Within r2SCAN+U, Ba₂ThPuO₆ in C2/m, monoclinic is found to have a per-atom electron population of the occupied Pu(6d) states of 1.5, a band center ε_6d − E_VBM of occupied Pu states of -3.40 eV, a per-atom electron population of the occupied Pu(5f) states of 4.8, a band center ε_5f − E_VBM of occupied Pu states of -1.33 eV, a per-atom electron population of the occupied O(2p) states of 4.9 and a band center ε_2p − E_VBM of occupied O states of -2.63 eV.
Within r2SCAN+rVV10, Na₃Ac₂PuSe₆ in C2/m, monoclinic is found to have a per-atom electron population of the occupied Se(4p) states of 4.7 and a band center ε_4p − E_VBM of occupied Se states of -2.15 eV.
Within r2SCAN+rVV10, YSbAs₂ in Pm, monoclinic is found to have a per-atom electron population of the occupied Y(4d) states of 1.8, a per-atom electron population of the occupied Sb(5s) states of 1.8, a Sb 5s-band center vs. E_F (occupied states) of -9.09 eV, a per-atom electron population of the occupied Sb(5p) states of 2.8, a per-atom electron population of the occupied As(4s) states of 1.7 and an As 4s-band center vs. E_F (occupied states) of -10.86 eV.
Within r2SCAN, VNi₆Zn in P4/mmm, tetragonal is found to have a per-atom electron population of the occupied V(3d) states of 3.9, a V 3d-band center vs. E_F (occupied states) of -2.81 eV, a per-atom electron population of the occupied Ni(3d) states of 8.9, a Ni 3d-band center vs. E_F (occupied states) of -2.07 eV, a per-atom electron population of the occupied Zn(3d) states of 10 and a Zn 3d-band center vs. E_F (occupied states) of -7.29 eV.
Within r2SCAN, KSm(SO₄)₂·H₂O in P2₁/c, monoclinic is found to have a per-atom electron population of the occupied S(3p) states of 1.2, a band center ε_3p − E_VBM of occupied S states of -5.94 eV, a per-atom electron population of the occupied O(2p) states of 4.9 and a band center ε_2p − E_VBM of occupied O states of -2.76 eV.
PaWO₄ in I-4m2, tetragonal was studied in r2SCAN+U, where its per-atom electron population of the occupied Pa(6d) states equals 1.5, its band center ε_6d − E_VBM of occupied Pa states equals -5.52 eV, its per-atom electron population of the occupied Pa(5f) states equals 1.5, its band center ε_5f − E_VBM of occupied Pa states equals -3.70 eV, its per-atom electron population of the occupied W(5d) states equals 3.9 and its band center ε_5d − E_VBM of occupied W states equals -2.90 eV.
Within r2SCAN+U, CrZrF₆ in I4/mmm, tetragonal is found to have a per-atom electron population of the occupied Cr(3d) states of 4.2, a band center ε_3d − E_VBM of occupied Cr states of -1.82 eV, a per-atom electron population of the occupied Zr(4d) states of 1.5, a band center ε_4d − E_VBM of occupied Zr states of -7.43 eV, a per-atom electron population of the occupied F(2p) states of 5.6 and a band center ε_2p − E_VBM of occupied F states of -6.47 eV.
Sc₄Co₃Ga in P4/mmm, tetragonal was studied in r2SCAN, where its per-atom electron population of the occupied Sc(3d) states equals 1.9, its Sc 3d-band center vs. E_F (occupied states) equals -1.77 eV, its per-atom electron population of the occupied Co(3d) states equals 7.8, its Co 3d-band center vs. E_F (occupied states) equals -1.97 eV, its per-atom electron population of the occupied Ga(4s) states equals 1.3 and its Ga 4s-band center vs. E_F (occupied states) equals -6.62 eV.